Computed values

r2SCAN+rVV10 predicts that triclinic UNi2Rb2Se4 [P-1, #2] has a calculated band gap with spin-orbit coupling of 0.00 eV.
DFT-r2SCAN gives Ca4Cd3In [I4/mmm] a reflectance (450 nm) of 59 %, a reflectance (550 nm) of 53 %, a reflectance (633 nm) of 46 % and a reflectance (650 nm) of 48 %.
DFT-r2SCAN gives orthorhombic Zn6IrRu [Pmm2, #25] a colour CIELAB (L*) of 80, a colour CIELAB (a*) of -1, a colour CIELAB (b*) of 5 and a colour CIELAB (C*) of 5.
DFT-r2SCAN predicts that cubic GaRhNiHf [F-43m, #216] (remark: metallic, and in good metals electrons carry most of the heat) has a bulk over shear modulus of 4.24, a longitudinal sound speed of 4.61 km/s, a transverse sound speed of 1.95 km/s, a mean sound speed of 2.21 km/s, a Debye temperature of 269 K and a minimum lattice thermal conductivity of 0.79 W/(m K).